Calculated properties

We ran r2SCAN on a (010)-oriented orthorhombic Hf$_3$BN$_2$ surface (Cmcm, orthorhombic) and found that its surface energy per unit area is 1.44 J/m2.

We ran r2SCAN on a (121)-oriented orthorhombic BaNi$_2$P$_4$ surface (nonmagnetic calculation) and found that its surface energy per unit area is 0.65 J/m2.

We ran r2SCAN on a (110)-oriented tetragonal ScZrN$_2$ surface (P4/mmm, tetragonal) and found that its surface energy per unit area is 1.50 J/m2.

When a (20$\bar{2}$3)-oriented hexagonal Cu$_2$AgSn surface (P6$_3$/mmc, hexagonal) is calculated with r2SCAN, the surface energy per unit area is 0.99 J/m2.

When the (100) surface of La3AuN (Pnma) is calculated with r2SCAN, the surface energy per unit area is 0.83 J/m2.

We ran r2SCAN on a (100)-oriented cubic Mg$_{26}$SiSe$_{27}$ surface (Fm$\bar{3}$m, cubic) and found that its surface energy per unit area is 0.39 J/m2.

When a (210)-oriented Heusler Co$_2$TiAl surface (Fm$\bar{3}$m, cubic) is calculated with r2SCAN, the surface energy per unit area is 2.89 J/m2.

When a (111)-oriented monoclinic W$_4$B$_3$ surface (C2/m, monoclinic) is calculated with r2SCAN, the surface energy per unit area is 2.50 J/m2.

We ran r2SCAN+U on a (10$\bar{1}$2)-oriented trigonal Mg$_2$MnF$_6$ surface (P$\bar{3}$1m, trigonal) and found that its surface energy per unit area is 0.76 J/m2.

We ran r2SCAN+rVV10 on a (10$\bar{1}$4)-oriented rhombohedral MgHgTe$_2$ surface (R3m, rhombohedral) and found that its surface energy per unit area is 0.40 J/m2.

When the (0001) surface of CaCuBi (P63/mmc) is calculated with r2SCAN, the surface energy per unit area is 0.79 J/m2.

When a (001)-oriented tetragonal CoHf$_2$N$_2$ surface (I4/mmm, tetragonal) is calculated with r2SCAN, the surface energy per unit area is 1.52 J/m2.

We ran r2SCAN on a (11$\bar{2}$4)-oriented hexagonal Ba$_3$(BO$_3$)As surface (P6$_3$/mmc, hexagonal) and found that its surface energy per unit area is 0.69 J/m2.

When the (24-61) surface of CuSn15Te16 (R3m) is calculated with r2SCAN+rVV10, the surface energy per unit area is 0.40 J/m2.

We ran r2SCAN+rVV10 on a (31$\bar{2}$)-oriented monoclinic SbS$_2$ surface (C2/m, monoclinic) and found that its surface energy per unit area is 0.39 J/m2.

When the (201) surface of Hf2TiN (C2221) is calculated with r2SCAN, the surface energy per unit area is 2.18 J/m2.

We ran r2SCAN on a (11$\bar{1}$)-oriented monoclinic Sc$_4$V$_{23}$PtGe$_{24}$ surface (C2, monoclinic) and found that its surface energy per unit area is 1.73 J/m2.

When the (10-2) surface of Ba2Sn3S8 (Pc) is calculated with r2SCAN, the surface energy per unit area is 0.20 J/m2.

When a (111)-oriented thenardite-type Cd$_2$SiO$_4$ surface is calculated with r2SCAN, the surface energy per unit area is 0.82 J/m2.

When a (221)-oriented orthorhombic Hf$_6$Zr$_3$N surface (Cmc2$_1$, orthorhombic) is calculated with r2SCAN+rVV10, the surface energy per unit area is 2.30 J/m2.

When a (120)-oriented orthorhombic Nb$_6$Mo$_5$Os surface (Immm, orthorhombic) is calculated with r2SCAN, the surface energy per unit area is 3.03 J/m2.

We ran r2SCAN on the (130) surface of CsLaCdS3 (Cmcm) and found that its surface energy per unit area is 0.35 J/m2.

We ran PBEsol on a (20$\bar{2}$3)-oriented hP12-WB$_2$ surface (P6$_3$/mmc, hexagonal) and found that its surface energy per unit area is 2.82 J/m2.

We ran r2SCAN+rVV10 on a (11$\bar{2}$3)-oriented rhombohedral Mg$_4$ZnSe$_5$ surface (R3m, rhombohedral) and found that its surface energy per unit area is 0.73 J/m2.